Computed values

Task: estimate the BEEF-vdW on rescaled rev-vdW-DF2 geometries result for Hf in place of one Co atom 1.9 Å below the Co/Si-terminated CoSi2(110) surface (Hf relaxes off the site) (remark: the same calculation in rev-vdW-DF2 missed its lab check on pure metals; a host atom moved far off its site; metastable, as the impurity lies lower away from the site).
Answer: E_sub (Hf from Hf(s), Co to FM Co(s)) 1.16 eV and segregation energy E_seg with respect to the same type of site at a depth of 3.8 Å (negative if this site is favoured) -1.01 eV

Task: estimate the detailed balance with unit sticking on rev-vdW-DF2 result for SiI3N(C(CH3)(NCH(CH3)2))(CH(CH3)2) adsorbed on Ni/Si-terminated NiSi(010) (axes b < a < c) (remark: this method missed its lab check on binding energies; the surface itself rearranges; a lower, chelated state may have been missed).
Answer: desorption rate constant at 200 °C, log10(k/s⁻¹) 9.1, desorption rate constant at 300 °C, log10(k/s⁻¹) 10.7 and desorption rate constant at 400 °C, log10(k/s⁻¹) 11.8